DFT-r2SCAN gives Ag8ScZn2 (C2/m) a mean Bader basin volume (Sc) of 11.2 Å³, a mean Bader basin volume (Ag) of 18.5 Å³ and a mean Bader basin volume (Zn) of 13.6 Å³.